Simulation summary

| formula | symmetry | system | theory | result |
|---|---|---|---|---|
| MgZn2S3 | #36 | neutral missing Zn atom | r²SCAN | change in net magnetic moment per vacancy 0.00 μB |
| Ca7Au(O2)8 | P1 | - | PBEsol | incompressibility 92 GPa |
| NaCu2NbS4 | #40 | - | r2SCAN, averaged at 300 K, over all directions | avg. mh* 1.96 mₑ |
| ScNbN2 | #194 | - | HSE06 with spin-orbit coupling where it matters, averaged at 300 K, over all directions | HSE06 mean hole effective mass mh* 0.09 mₑ |